Computed values

Crystal	Space group	Case	Method	Remark	Voronoi spin population of the atom [electrons]
diamond cubic silicon	#227	technetium at an interstitial site (Tcᵢ), charge -1, spin 1, about Td symmetry, nucleus: Si with 4 Si at 2.35 to 2.36 Å, 5.93 Å from the atom with the most spin, mean of 12 alike	DD-PBE0 on HSE06 geometries	sensitive to the k-mesh	0.011